[PET-OMat-S (machine-learned potential)] Ba2VS4 [I4/mmm], Nb substituting for V, 1 in 5: substitution energy = -0.98 eV
[r2SCAN meta-GGA] Sr2AlNbO6 [Fm-3m], Co substituting for Nb, 1 in 4 (remark: doubtful): substitution energy = 9.06 eV
[HSE06 hybrid DFT] V2Pt3 [I4/mmm], Ir substituting for Pt (next to 8 Pt and 4 V), 1 in 15: substitution energy = 0.22 eV
[HSE06 hybrid DFT] chalcopyrite zinc tin antimonide, Ta incorporated on the Zn sublattice, sublattice concentration 1/8 (remark: doubtful: it includes the strain energy of another functional's geometry): substitution energy = 2.96 eV
[GAM] In2Ga3P4Sb [No. 8], Si incorporated on the P sublattice (site 4 of 4), sublattice concentration 1/12: substitution energy = 0.94 eV
[GGA-PBEsol] Zr5AgSn3 [No. 193], Cd incorporated on the Ag sublattice, sublattice concentration 1/4: substitution energy = -0.05 eV
[r2SCAN+D3(BJ)-ATM] Mg2ScBiO6 [No. 146], Hf incorporated on the Sc sublattice, sublattice concentration 1/7: substitution energy = -0.24 eV
[PET-OMat-S (machine-learned potential)] MnGaGe [No. 129], Ti incorporated on the Mn sublattice, sublattice concentration 1/8: substitution energy = -0.50 eV
[HSE06 hybrid DFT] Cu2CdGeSe2Te2 [C2], Fe substituting for Ge, 1 in 4 (remark: doubtful: it includes the strain energy of another functional's geometry): substitution energy = 0.55 eV
[HSE06 hybrid DFT] CaMg8Pd4 [No. 12], Ag incorporated on the Pd sublattice, sublattice concentration 1/8 (remark: doubtful: it includes the strain energy of another functional's geometry): substitution energy = 1.34 eV
[HSE06 hybrid DFT] Ru2B3 [No. 194], Se incorporated on the B sublattice (6-fold site), sublattice concentration 1/24: substitution energy = 4.14 eV
[optB88-vdW] RhCu3Al6 [No. 156], Ga incorporated on the Al sublattice (site 1 of 6), sublattice concentration 1/18 (remark: doubtful: it includes the strain energy of another functional's geometry): substitution energy = 0.36 eV